Relaxed structures from a DFT study of these cases:
- an O vacancy with added Cl near the interface of Al2O3 on Si(001)
- an O vacancy near the interface of Al2O3 on Si(001)

They can include metastable forms and reference structures, such as a clean host or a free molecule. Learned potentials proposed many of the starting structures, and made any amorphous part.

A periodic cell (Al54ClH4O92Si104, net moment 1 μB), relaxed in r2SCAN:
255
Lattice="10.8885 0 0 0 10.8885 0 0.0498 0.3116 31.9149" pbc="T T T"
O 1.433 4.212 0.051
O 4.009 7.06 0.117
Si 8.357 2.567 0.547
Si 0.229 5.279 0.542
Si 5.092 5.899 0.544
Si 5.989 10.414 0.496
Si 7.712 8.737 0.645
Si 10.685 0.431 0.68
Si 2.544 3.159 0.719
Si 3.027 8.229 0.73
Si 6.852 1.317 1.844
Si 1.368 6.937 1.83
Si 9.546 4.146 1.882
Si 6.783 6.95 1.855
Si 9.477 9.674 1.878
Si 1.407 1.525 1.98
Si 4.091 4.313 1.995
Si 4.297 9.655 2.009
Si 2.814 0.118 3.246
Si 5.491 2.803 3.168
Si 8.178 5.559 3.176
Si 0.004 8.284 3.186
Si 10.866 2.828 3.338
Si 2.689 5.625 3.33
Si 8.184 0.104 3.355
Si 5.517 8.239 3.388
Si 4.126 1.496 4.616
Si 6.832 4.181 4.56
Si 9.529 6.922 4.58
Si 1.389 9.638 4.567
Si 9.539 1.466 4.699
Si 1.358 4.211 4.663
Si 4.084 6.924 4.694
Si 6.856 9.606 4.723
Si 0.04 0.084 5.984
Si 5.451 0.107 6.009
Si 2.737 2.827 5.988
Si 8.163 2.85 5.998
Si 5.464 5.516 5.97
Si 10.876 5.57 5.993
Si 8.21 8.238 6.036
Si 2.715 8.296 5.997
Si 4.104 4.175 7.343
Si 1.38 1.45 7.362
Si 6.812 1.474 7.361
Si 9.529 4.199 7.369
Si 1.367 6.923 7.356
Si 6.815 6.869 7.368
Si 4.073 9.629 7.376
Si 9.574 9.622 7.36
Si 8.186 0.096 8.695
Si 5.443 2.822 8.716
Si 10.884 2.806 8.718
Si 2.74 5.537 8.689
Si 5.436 8.236 8.72
Si 0.02 8.272 8.729
Si 2.712 10.972 8.748
Si 8.173 5.532 8.751
Si 1.376 4.182 10.047
Si 6.82 9.617 10.046
Si 9.512 1.443 10.105
Si 4.091 1.451 10.065
Si 6.814 4.148 10.099
Si 4.09 6.851 10.106
Si 9.538 6.932 10.08
Si 1.342 9.612 10.132
Si 2.713 2.796 11.394
Si 10.9 5.55 11.391
Si 2.706 8.207 11.44
Si 8.165 8.281 11.434
Si 5.48 10.994 11.395
Si 8.128 2.772 11.488
Si 5.489 5.498 11.477
Si 10.832 10.962 11.494
Si 9.507 4.222 12.723
Si 4.126 9.6 12.678
Si 1.326 1.484 12.766
Si 4.14 4.045 12.776
Si 1.331 6.859 12.832
Si 6.877 6.895 12.815
Si 6.786 1.382 12.905
Si 9.419 9.634 12.909
Si 2.788 5.428 14.029
Si 2.731 10.932 13.954
Si 10.829 2.882 14.055
Si 5.503 8.32 14.054
Si 8.244 5.545 14.183
Si 10.766 8.192 14.176
Si 5.385 2.668 14.283
Si 8.049 10.948 14.411
Si 4.158 6.887 15.243
Si 1.318 9.655 15.28
Si 1.421 4.113 15.396
Si 6.813 4.182 15.465
Si 3.949 1.168 15.597
Si 9.498 1.632 15.552
Si 9.53 6.856 15.742
Si 6.6 9.478 15.813
Si 2.635 8.147 16.406
Si 0.424 0.541 16.474
Si 2.128 2.192 16.574
Si 0.551 5.806 16.74
Si 5.628 5.777 16.653
Si 8.159 3.015 16.982
O 1.61 7.059 17.126
Si 7.874 7.948 17.122
Si 4.717 10.373 17.194
Cl 6.782 1.335 17.408
O 3.633 9.009 17.544
O 6.752 6.703 17.564
H 4.758 5.131 17.655
H 0.148 11.039 17.901
O 2.255 2.325 18.242
O 0.495 5.069 18.206
O 8.328 3.498 18.486
O 8.457 8.666 18.45
O 4.771 10.939 18.763
Al 1.132 3.613 19.224
Al 1.68 0.836 19.281
O 1.852 9.95 19.327
O 5.292 7.845 19.423
Al 3.581 8.58 19.407
Al 7.064 0.873 19.61
O 0.368 2.029 19.636
O 2.566 4.673 19.559
O 8.791 0.605 19.703
Al 1.208 6.04 19.724
Al 6.265 6.377 19.663
O 5.525 4.813 19.771
O 7.933 5.744 19.861
O 2.278 7.491 19.887
Al 8.667 9.604 19.963
Al 7.562 3.92 20.146
O 10.751 7.204 20.134
O 6.559 2.359 20.307
O 6.858 10.139 20.32
Al 0.924 8.755 20.362
Al 3.995 4.506 20.521
Al 4.332 11.075 20.528
O 2.845 1.112 20.593
Al 9.867 1.66 20.633
O 0.343 4.663 20.56
Al 9.156 6.678 20.723
O 10.294 9.691 20.71
O 4.179 9.391 20.905
Al 5.899 8.698 21.012
O 9.067 3.178 21.139
O 8.21 8.183 21.126
O 4.171 3.115 21.605
O 6.029 6.862 21.552
O 5.251 0.779 21.926
O 3.44 5.57 21.939
O 10.658 0.975 22.038
O 6.948 4.132 22.028
Al 2.823 2.026 22.089
Al 5.861 2.558 22.074
Al 10.508 4.464 22.14
O 1.425 9.217 22.11
O 9.124 5.707 22.237
O 1.535 3.211 22.394
Al 10.703 10.075 22.487
Al 4.703 6.547 22.644
O 6.245 9.194 22.768
O 7.381 1.724 22.881
Al 8.366 3.159 22.932
Al 2.223 4.742 22.948
Al 8.23 8.515 22.9
Al 6.69 10.979 22.932
O 0.758 5.686 23.032
Al 7.31 5.599 23.097
O 10.032 8.375 23.181
O 8.387 10.289 23.242
O 2.209 0.979 23.346
O 4.019 7.968 23.33
O 10.099 3.202 23.434
Al 2.482 8.805 23.417
Al 0.453 1.843 23.531
O 5.553 5.613 23.849
Al 0.049 7.053 23.949
O 7.68 7.186 23.931
O 5.321 2.792 23.952
O 10.798 10.871 24.233
O 7.988 4.37 24.3
Al 5.02 9.221 24.291
O 3.042 4.205 24.393
O 5.774 10.885 24.522
O 1.495 7.902 24.584
Al 4.802 4.293 24.664
O 3.25 9.832 24.699
Al 9.183 10.526 24.827
Al 2.194 0.5 25.093
Al 5.116 1.489 25.088
O 1.075 2.115 25.307
O 10.281 6.192 25.345
Al 8.909 5.083 25.589
Al 7.436 7.709 25.64
O 3.489 1.645 25.698
O 5.751 8.323 25.65
O 8.586 9.082 25.672
Al 2.357 3.23 25.834
O 8.592 0.642 26.177
Al 2.029 8.478 26.212
O 4.536 4.412 26.449
O 7.749 6.121 26.429
O 1.484 10.265 26.436
O 1.882 4.966 26.516
O 5.924 2.081 26.552
O 9.908 4.252 26.808
O 3.504 7.484 26.758
Al 0.312 5.777 26.91
Al 3.417 5.748 27.051
Al 7.392 1.411 27.172
O 0.829 7.552 27.18
Al 8.26 9.793 27.343
Al 5.224 8.146 27.417
Al 4.759 2.913 27.659
O 2.779 2.951 27.731
O 7.301 8.317 27.663
Al 0.449 10.89 27.75
O 9.97 9.753 27.934
Al 9.714 3.008 27.999
O 8.001 2.683 28.175
Al 7.65 6.614 28.164
O 7.081 10.922 28.202
O 10.649 1.545 28.337
O 5.697 6.585 28.27
O 4.715 9.464 28.368
O 9.475 6.902 28.514
Al 10.664 8.163 28.473
O 0.553 5.249 28.673
O 4.469 1.393 28.754
O 3.348 5.324 28.833
Al 2.74 1.579 28.937
O 5.633 3.82 28.935
Al 1.946 4.227 28.891
O 1.84 10.972 28.937
Al 5.484 10.789 29.115
O 7.992 5.251 29.292
Al 5.032 5.438 29.415
Al 7.309 3.665 29.528
Al 9.847 5.431 29.619
O 9.941 3.54 29.689
O 1.677 2.717 29.885
O 0.583 8.621 29.871
Al 10.879 2.097 30.191
Al 1.433 9.967 30.379
O 5.706 10.926 30.838
O 0.42 0.449 31.032
O 5.534 5.554 31.041
O 7.542 3.162 31.144
O 10.317 6.028 31.172
H 8.173 8.663 31.174
O 2.628 9.6 31.515
H 3.407 2.833 31.56
O 9.78 1.978 31.877

A periodic cell (Al54ClH4O92Si104, charge +1), relaxed in r2SCAN:
255
Lattice="10.8885 0 0 0 10.8885 0 0.0498 0.3116 31.9149" pbc="T T T"
O 4.066 7.075 0.089
Si 8.377 2.56 0.55
Si 0.268 5.29 0.506
Si 5.135 5.907 0.533
Si 6.025 10.425 0.485
Si 7.758 8.757 0.611
Si 10.71 0.412 0.689
Si 2.593 3.195 0.654
Si 3.072 8.24 0.687
Si 6.885 1.319 1.843
Si 1.414 6.95 1.788
Si 6.841 6.964 1.815
Si 1.464 1.547 1.918
Si 9.603 4.145 1.851
Si 9.51 9.67 1.878
Si 4.126 4.327 1.972
Si 4.337 9.663 1.979
Si 5.538 2.825 3.139
Si 8.245 5.578 3.13
Si 2.871 0.149 3.199
Si 0.063 8.295 3.155
Si 8.231 0.116 3.34
Si 0.046 2.84 3.297
Si 2.734 5.648 3.297
Si 5.575 8.253 3.348
Si 6.896 4.205 4.51
Si 9.592 6.936 4.541
Si 1.452 9.664 4.516
Si 4.183 1.516 4.578
Si 1.415 4.229 4.626
Si 4.145 6.943 4.649
Si 9.606 1.483 4.654
Si 6.908 9.619 4.693
Si 0.111 0.109 5.933
Si 2.806 2.854 5.946
Si 8.237 2.88 5.941
Si 5.535 5.543 5.918
Si 2.787 8.329 5.944
Si 5.516 0.137 5.969
Si 0.054 5.595 5.951
Si 8.28 8.26 5.992
Si 1.45 1.475 7.309
Si 6.893 1.508 7.303
Si 4.184 4.202 7.29
Si 9.599 4.223 7.318
Si 6.887 6.894 7.315
Si 1.444 6.954 7.298
Si 9.65 9.649 7.305
Si 4.143 9.659 7.328
Si 8.274 0.137 8.632
Si 2.829 5.576 8.626
Si 2.788 0.119 8.695
Si 0.08 2.842 8.66
Si 5.535 2.86 8.662
Si 8.247 5.559 8.696
Si 0.105 8.309 8.671
Si 5.519 8.272 8.66
Si 4.179 1.489 9.996
Si 9.601 1.485 10.042
Si 1.474 4.218 9.979
Si 4.179 6.889 10.043
Si 9.626 6.959 10.004
Si 6.907 9.66 9.972
Si 6.894 4.191 10.059
Si 1.43 9.644 10.079
Si 5.561 0.139 11.324
Si 2.836 2.856 11.335
Si 0.118 5.594 11.316
Si 8.258 8.318 11.348
Si 0.044 0.126 11.433
Si 8.229 2.819 11.432
Si 5.568 5.553 11.44
Si 2.806 8.242 11.389
Si 4.231 9.63 12.629
Si 1.466 1.527 12.689
Si 9.631 4.272 12.652
Si 6.856 1.431 12.813
Si 4.227 4.113 12.762
Si 1.445 6.88 12.771
Si 6.961 6.972 12.753
Si 9.525 9.656 12.806
Si 2.866 10.979 13.921
Si 0.096 2.948 13.985
Si 2.865 5.467 14.065
Si 8.367 5.632 14.092
Si 10.906 8.257 14.088
Si 5.592 8.371 14.064
Si 5.511 2.734 14.244
Si 8.107 10.947 14.263
Si 1.437 9.708 15.234
Si 9.611 1.558 15.279
Si 4.26 6.925 15.28
Si 6.984 4.254 15.387
Si 1.507 4.145 15.47
Si 4.05 1.258 15.565
Si 9.643 6.974 15.627
Si 6.714 9.586 15.794
Si 0.445 0.556 16.4
Si 2.742 8.235 16.442
Si 2.201 2.157 16.636
Si 5.806 5.812 16.646
Si 8.474 2.998 16.711
Si 0.592 5.912 16.703
Si 8.004 8.037 17.047
O 1.696 7.12 17.075
Si 4.847 10.497 17.252
Cl 6.847 1.764 17.449
O 6.942 6.785 17.389
O 3.724 9.127 17.638
H 5.044 5.157 17.732
H 10.88 11.057 17.761
O 9.182 3.531 18.048
O 2.493 1.97 18.218
O 0.366 5.27 18.199
O 8.53 8.69 18.414
O 5.081 11.066 18.851
Al 10.593 3.802 19.069
Al 1.558 0.966 19.318
O 1.506 10.113 19.281
O 5.365 7.686 19.436
Al 3.71 8.372 19.377
O 8.628 0.529 19.644
Al 6.859 0.738 19.612
O 0.159 2.124 19.562
O 2.436 4.817 19.727
Al 1.197 6.053 19.716
O 2.236 7.58 19.797
O 7.878 5.511 19.912
Al 6.251 6.253 19.918
O 5.472 4.701 19.958
Al 8.605 9.496 19.99
O 10.763 7.244 20.19
Al 0.858 8.829 20.328
O 6.428 2.26 20.37
O 6.867 10.006 20.44
Al 7.271 3.846 20.453
O 10.65 4.847 20.507
Al 9.723 1.506 20.626
Al 3.846 4.473 20.604
Al 4.21 11.071 20.577
O 2.708 1.06 20.681
Al 9.256 6.407 20.756
O 4.167 9.348 20.78
O 10.164 9.677 20.793
O 8.867 3.021 21.099
O 8.208 7.961 21.11
Al 5.864 8.639 21.07
O 4.034 3.06 21.684
O 5.97 6.811 21.652
O 5.179 0.675 21.968
O 10.582 0.945 22.049
Al 2.558 2.115 22.063
O 3.44 5.566 22.059
O 1.373 9.244 22.124
Al 5.704 2.441 22.195
O 1.367 3.428 22.208
O 6.818 4.043 22.197
Al 10.544 4.391 22.25
O 9.026 5.555 22.365
Al 10.616 10.027 22.509
Al 4.68 6.519 22.787
O 6.141 9.122 22.81
O 7.3 1.641 22.948
Al 8.23 8.381 22.87
Al 6.637 10.885 22.948
Al 8.291 3.075 22.992
Al 2.18 4.784 22.997
O 0.706 5.717 23.05
O 10.001 8.321 23.228
O 8.317 10.17 23.235
Al 7.285 5.512 23.254
O 2.018 1.14 23.407
O 3.941 7.944 23.385
Al 2.412 8.798 23.435
O 10.027 3.106 23.465
Al 0.247 1.682 23.683
O 5.232 2.721 24.01
O 5.509 5.56 23.981
Al 10.895 7.036 24.027
O 7.628 7.137 23.981
Al 4.952 9.205 24.321
O 10.657 10.838 24.261
O 2.936 4.098 24.408
O 7.942 4.26 24.413
O 1.452 7.903 24.635
O 3.208 9.923 24.592
O 5.755 10.836 24.573
Al 4.699 4.219 24.717
Al 9.047 10.457 24.846
Al 2.155 0.496 25.126
Al 5.054 1.42 25.148
O 0.955 2.039 25.45
O 10.232 6.143 25.391
Al 8.858 5.041 25.665
Al 7.355 7.674 25.681
O 5.669 8.288 25.685
O 8.511 9.033 25.725
O 3.422 1.619 25.757
Al 2.251 3.192 25.905
O 8.523 0.613 26.182
Al 1.937 8.413 26.29
O 1.438 10.208 26.43
O 4.442 4.362 26.491
O 1.82 4.955 26.509
O 7.69 6.09 26.468
O 5.858 2.044 26.594
O 3.426 7.45 26.806
O 9.87 4.22 26.866
Al 0.26 5.726 26.964
Al 3.341 5.708 27.106
Al 7.337 1.379 27.192
O 0.746 7.505 27.233
Al 8.199 9.747 27.393
Al 5.156 8.111 27.457
Al 4.684 2.874 27.695
O 7.228 8.28 27.711
Al 0.392 10.859 27.74
O 2.689 2.935 27.792
Al 9.665 2.962 28.037
O 9.918 9.716 27.963
O 7.95 2.646 28.199
Al 7.588 6.577 28.203
O 7.026 10.889 28.219
O 5.627 6.54 28.285
O 10.587 1.494 28.372
O 4.652 9.436 28.399
Al 10.595 8.128 28.532
O 9.411 6.866 28.552
O 0.519 5.212 28.719
O 4.397 1.355 28.775
O 3.29 5.288 28.892
O 1.783 10.921 28.921
Al 2.67 1.534 28.962
O 5.573 3.776 28.964
Al 1.892 4.19 29.031
Al 5.43 10.764 29.132
O 7.942 5.206 29.312
Al 4.984 5.397 29.442
Al 7.25 3.625 29.552
Al 9.794 5.39 29.644
O 9.908 3.502 29.716
O 0.545 8.568 29.916
O 1.625 2.645 29.956
Al 10.822 2.036 30.212
Al 1.409 9.922 30.376
O 5.712 10.939 30.838
O 0.395 0.391 31.04
O 5.556 5.526 31.042
H 8.232 8.7 31.139
O 7.534 3.133 31.162
O 10.294 6.021 31.174
H 3.482 2.908 31.491
O 2.663 9.595 31.462
O 9.787 1.949 31.885
O 1.546 4.575 31.881

A periodic cell (Al54ClH4O92Si104, charge -1), relaxed in r2SCAN:
255
Lattice="10.8885 0 0 0 10.8885 0 0.0498 0.3116 31.9149" pbc="T T T"
O 1.378 4.167 0.085
O 3.968 7.043 0.119
Si 8.334 2.556 0.54
Si 5.058 5.887 0.544
Si 5.965 10.395 0.502
Si 0.196 5.257 0.554
Si 7.678 8.711 0.645
Si 10.657 0.43 0.663
Si 2.505 3.124 0.73
Si 2.994 8.213 0.742
Si 6.824 1.303 1.836
Si 1.335 6.915 1.833
Si 9.505 4.13 1.887
Si 6.743 6.931 1.859
Si 9.45 9.658 1.857
Si 1.368 1.497 1.991
Si 4.055 4.291 1.986
Si 4.269 9.634 2.015
Si 2.772 0.086 3.247
Si 5.45 2.777 3.16
Si 8.13 5.534 3.177
Si 10.849 8.261 3.177
Si 8.149 0.078 3.341
Si 10.822 2.802 3.336
Si 2.65 5.595 3.326
Si 5.478 8.213 3.392
Si 4.081 1.47 4.607
Si 6.783 4.154 4.556
Si 9.481 6.899 4.571
Si 1.341 9.608 4.563
Si 9.494 1.438 4.691
Si 1.313 4.184 4.656
Si 4.04 6.895 4.689
Si 6.818 9.583 4.713
Si 5.402 0.076 5.995
Si 2.687 2.796 5.981
Si 8.112 2.817 5.987
Si 5.412 5.485 5.966
Si 10.822 5.539 5.98
Si 8.16 8.21 6.03
Si 2.663 8.261 5.988
Si 10.877 10.942 5.978
Si 6.758 1.442 7.344
Si 4.049 4.143 7.336
Si 1.311 6.887 7.341
Si 1.326 1.418 7.354
Si 9.475 4.165 7.357
Si 6.761 6.84 7.36
Si 4.02 9.596 7.36
Si 9.519 9.592 7.354
Si 5.386 2.781 8.701
Si 10.824 2.772 8.711
Si 2.676 5.501 8.677
Si 8.111 5.491 8.74
Si 5.374 8.204 8.712
Si 10.849 8.229 8.713
Si 2.655 10.932 8.733
Si 8.124 10.956 8.684
Si 4.03 1.411 10.049
Si 1.315 4.149 10.042
Si 6.754 9.592 10.033
Si 9.444 1.414 10.097
Si 6.75 4.103 10.086
Si 4.022 6.814 10.092
Si 9.478 6.887 10.062
Si 1.278 9.57 10.112
Si 2.657 2.755 11.386
Si 10.828 5.506 11.392
Si 2.63 8.164 11.435
Si 8.103 8.245 11.408
Si 5.414 10.965 11.398
Si 8.061 2.741 11.495
Si 5.408 5.443 11.459
Si 10.757 10.909 11.473
Si 1.251 1.433 12.735
Si 9.441 4.188 12.744
Si 4.046 9.564 12.666
Si 4.078 3.993 12.784
Si 1.252 6.819 12.835
Si 6.805 6.847 12.763
Si 6.715 1.352 12.916
Si 9.348 9.586 12.892
Si 2.694 5.351 14.033
Si 5.414 8.236 14.022
Si 2.639 10.883 13.961
Si 10.731 2.792 14.07
Si 8.142 5.525 14.194
Si 10.671 8.157 14.197
Si 5.347 2.664 14.331
Si 8.002 10.907 14.401
Si 4.072 6.805 15.225
Si 1.213 9.624 15.301
Si 1.3 4.058 15.398
Si 3.878 1.122 15.583
Si 9.342 1.638 15.608
Si 6.855 4.099 15.553
Si 6.528 9.413 15.737
Si 9.447 6.808 15.781
Si 2.535 8.063 16.406
Si 0.291 0.52 16.513
Si 2.056 2.151 16.589
Si 5.585 5.717 16.65
Si 0.419 5.71 16.791
Si 8.726 3.612 16.973
O 1.512 6.982 17.11
Si 4.679 10.261 17.133
Si 7.793 7.981 17.155
Cl 6.558 1.169 17.306
O 3.56 8.896 17.462
O 6.655 6.722 17.582
H 4.702 5.103 17.662
H 0.043 11.003 17.927
O 2.307 2.347 18.229
O 0.539 5.046 18.293
O 8.285 8.761 18.495
O 8.124 3.271 18.559
O 4.585 10.581 18.747
Al 7.498 1.691 19.142
Al 1.276 3.647 19.293
Al 1.931 0.91 19.397
Al 3.596 8.853 19.431
O 1.867 10.04 19.366
O 2.711 4.733 19.506
O 5.313 7.941 19.492
Al 6.293 6.492 19.579
O 8.831 0.72 19.69
Al 1.313 6.121 19.707
O 0.553 2.046 19.776
O 5.645 4.877 19.784
O 7.973 5.84 19.794
O 2.311 7.618 19.855
Al 8.508 9.786 20.01
O 10.774 7.241 20.097
Al 7.447 4.089 20.21
Al 0.902 8.824 20.345
O 6.532 2.414 20.358
O 3.246 1.154 20.517
Al 4.093 4.563 20.536
Al 4.839 11.075 20.518
O 6.717 10.32 20.558
Al 9.974 1.696 20.678
O 0.573 4.711 20.654
Al 9.148 6.831 20.678
O 10.224 9.742 20.718
O 4.233 9.476 21.042
O 9.118 3.241 21.095
O 8.146 8.284 21.13
Al 5.915 8.706 21.105
O 6.082 6.86 21.604
O 4.318 3.244 21.671
O 3.466 5.63 21.923
O 7.016 4.188 22.05
O 10.663 0.991 22.12
Al 3.192 1.889 22.118
Al 5.951 2.616 22.144
Al 10.497 4.625 22.094
O 1.408 9.22 22.092
O 5.184 0.911 22.157
O 9.134 5.816 22.166
O 1.808 3.093 22.39
Al 10.7 10.071 22.518
Al 4.725 6.577 22.669
O 7.467 1.768 22.895
Al 8.475 3.191 22.907
Al 2.276 4.713 22.892
Al 8.237 8.55 22.927
O 6.305 9.195 22.874
Al 6.749 11.01 22.922
O 0.81 5.685 23.055
Al 7.335 5.659 23.093
O 10.036 8.344 23.153
O 2.297 0.879 23.287
O 10.236 3.307 23.328
O 8.461 10.319 23.272
Al 0.66 1.986 23.374
O 4.056 7.997 23.361
Al 2.522 8.858 23.376
O 5.592 5.648 23.875
Al 0.107 7.077 23.942
O 5.407 2.845 24.019
O 7.731 7.202 23.963
O 8.092 4.414 24.264
Al 5.064 9.244 24.33
O 10.916 10.713 24.288
O 3.074 4.286 24.415
O 1.54 7.93 24.559
O 5.844 10.9 24.574
Al 4.834 4.336 24.684
O 3.266 9.804 24.769
Al 9.275 10.518 24.857
Al 2.154 0.478 25.041
Al 5.139 1.496 25.088
O 1.11 2.145 25.197
O 10.334 6.228 25.355
O 3.491 1.645 25.634
Al 8.958 5.126 25.582
Al 7.471 7.727 25.655
O 5.79 8.333 25.686
O 8.625 9.089 25.703
Al 2.401 3.217 25.784
O 8.654 0.648 26.201
Al 2.099 8.528 26.167
O 7.785 6.136 26.441
O 4.583 4.433 26.468
O 1.524 10.301 26.472
O 5.932 2.067 26.575
O 1.909 4.936 26.594
O 9.942 4.273 26.802
O 3.544 7.491 26.759
Al 0.347 5.817 26.915
Al 3.46 5.763 27.044
Al 7.418 1.409 27.159
O 0.89 7.586 27.171
Al 5.251 8.154 27.433
Al 8.298 9.803 27.363
O 2.829 2.921 27.691
Al 4.791 2.924 27.665
O 7.336 8.335 27.703
Al 0.478 10.902 27.759
Al 9.732 3.022 27.977
O 10.005 9.768 27.964
O 8.022 2.695 28.155
Al 7.682 6.632 28.172
O 7.113 10.936 28.216
O 10.683 1.568 28.319
O 5.73 6.596 28.287
O 4.737 9.47 28.386
O 9.514 6.916 28.506
Al 10.713 8.173 28.465
O 0.569 5.28 28.684
O 4.499 1.404 28.778
Al 1.967 4.239 28.767
O 3.38 5.323 28.821
Al 2.77 1.588 28.93
O 5.665 3.828 28.94
O 1.859 10.988 28.965
Al 5.509 10.799 29.115
O 8.019 5.268 29.299
Al 5.054 5.439 29.412
Al 7.344 3.674 29.513
Al 9.872 5.445 29.612
O 9.948 3.548 29.677
O 1.698 2.756 29.834
O 0.605 8.617 29.889
Al 10.914 2.122 30.161
Al 1.436 9.978 30.387
O 5.701 10.913 30.847
O 0.417 0.473 31.022
O 5.525 5.553 31.048
O 7.532 3.162 31.134
O 10.297 6.024 31.185
H 8.124 8.631 31.173
H 3.354 2.778 31.574
O 2.6 9.611 31.555
O 9.757 1.978 31.878
